Calculated properties

Compound & Symmetry & System & Functional & Remark & Result \\
\hline
HfN₇Ti₆ & I4/mmm & (001) biaxial strain, ε = +1% & PBEsol & - & DOS near EF (about ±0.4 eV) 0.411 states/eV per atom; strain energy Es 4.052 meV atom⁻¹; mean in-plane normal stress in the tension-positive convention 6.539 GPa \\
Ag₃Co₂Cu₁₁ & P3m1 & ε_[0001] = -2.4%, uniaxial & LDA & - & DOS near EF (about ±0.4 eV) 0.510 states/eV per atom; spin polarisation of the electronic states near the Fermi level -37.31 %; maximum local spin moment 1.503 μ_B; strain energy Es 5.278 meV atom⁻¹; tension-positive uniaxial stress -5.837 GPa \\
Ge₃Mo₅ & I4/mcm & under biaxial strain of +1.6% in the (001) plane, other dimensions fixed & PBE & - & DOS near EF (about ±0.4 eV) 0.695 states/eV per atom; strain energy Es 12.25 meV atom⁻¹; mean in-plane normal stress in the tension-positive convention 7.641 GPa \\
cubic perovskite FeO₃Sr & Pm3̄m & without spin polarization & r2SCAN & doubtful & DOS near EF (about ±0.4 eV) 1.149 states/eV per atom \\
Cd₆S₃Se₂Te & P4/mmm & under 8 GPa pressure & PBE+D3(BJ) & doubtful & DOS near EF (about ±0.4 eV) 0.136 states/eV per atom \\
V3Sb7 & Im-3m & on the lattice of Mo3Sb7 & r2SCAN & - & DOS near EF (about ±0.4 eV) 0.784 states/eV per atom \\
Mo₃STe₇V & P3m1 & - & r2SCAN+rVV10 & - & DOS near EF (about ±0.4 eV) 0.262 states/eV per atom; spin polarisation of the electronic states near the Fermi level -3.54 %; maximum local spin moment 1.106 μ_B \\
B₅N₆Sc & P3m1 & at the lattice parameters of AlB₅N₆ & r2SCAN & doubtful: the average over energy may be far from the value at the Fermi level itself, and can even change the other way & DOS near EF (about ±0.4 eV) 0.097 states/eV per atom \\
InNaO & P4₂22 & - & PBE & - & DOS near EF (about ±0.4 eV) 0.290 states/eV per atom \\
Co₂Ge & Pnma & - & PBE & - & DOS near EF (about ±0.4 eV) 0.940 states/eV per atom; spin polarisation of the electronic states near the Fermi level -29.84 %; maximum local spin moment 0.814 μ_B \\
FeSb2 & Pa-3 & - & rVV10 & - & DOS near EF (about ±0.4 eV) 1.142 states/eV per atom; spin polarisation of the electronic states near the Fermi level -57.74 %; maximum local spin moment 1.790 μ_B; ΔE (vs. Pnnm phase) 167.6 meV atom⁻¹ \\
Al₂Mg & Cmcm & - & r2SCAN & - & DOS near EF (about ±0.4 eV) 0.380 states/eV per atom; energy per atom referenced to the I4/mmm atomic arrangement -0.749 meV atom⁻¹ \\